Calculated properties

* CaBe2P2 [P-3m1]: hybrid DFT (HSE06) net magnetic moment 0.00 μB per atom
* VPdAs [Pnma]: DFT (r2SCAN) net magnetic moment 0.00 μB per atom
* tetragonal cesium barium protactinium oxide Cs₃Ba₂Pa₃O₁₁ [P4/mmm, #123]: DFT (r2SCAN) net magnetic moment 0.00 μB per atom
* Cu3MgCo4O12 [Im-3]: DFT (r2SCAN) net magnetic moment 0.05 μB per atom